Simulation summary

| compound | space group | case | theory | remark | highest optical phonon frequency at Γ [1/cm] |
|---|---|---|---|---|---|
| C₆HfSn₂Ti₃ | P3m1 | - | DFT (PBEsol) | without LO-TO splitting | 736 |
| CGe₂Pb₂Sn | I-4m2 | +1.8% shear strain between [001] and [110] | DFT (PBEsol) | without LO-TO splitting | 406 |
| ordered AlAs₀.₅Sb₀.₅ | P3m1 | - | AM05 | without LO-TO splitting | 352 |
| Mg2TiSe4 | Fd-3m | at 1.5 GPa | PBEsol+U | without LO-TO splitting | 328 |